| Formula | System | Theory | Remark | Result |
|---|---|---|---|---|
| addition MoOCl₃(g) + N₂H₄(g) → Mo(NH₂NH)(OH)Cl₃(g) | - | ωB97M-V//ωB97X-D3(BJ) | not checked against measurements | ΔH‡(298 K) relative to separated reactants on the doublet surface 45.6 kJ/mol |
| amorphous In-Ga-Zn-O (In:Ga:Zn = 1:2:1) | In atom (bonded to 5 O at 2.07 to 2.29 Å), defect-free, quenched sample 8 | LAK on r2SCAN geometries | such values missed their lab check, which had only other elements; a learned potential made the glass | ¹¹⁵In NMR quadrupolar coupling parameter C_Q 367 MHz |
| adsorbate-free GaAs(110) | reaction H2S(g) → SH* + H* (dissociative adsorption; SH goes to the Ga atom and H to the As atom) at two top atoms that face each other across a trough (bare Ga and bare As), 1.35 nm² cell | RPBE//r2SCAN+rVV10 | not checked against measurements | adsorption energy before reaction (negative if bound) -0.24 eV; E_rxn (product vs. separated reactants) -0.07 eV |
| pristine (101̄0)-oriented slab of wurtzite-phase ZnO | F atom (bonded to 3 Zn of the surface) of the adsorbed product of the step WF5* → WF4* + F* (earlier: WF6 dissociates at its bond to F), coverage 0.75 per nm² | HSE06 ΔSCF on r2SCAN+rVV10 geometries | its lab check passed, but had no case like this; the product may have lower forms | binding energy E_b of the fluorine 1s level with respect to the vacuum level of the surface without adsorbates (calibrated to one measured line) 690.12 eV |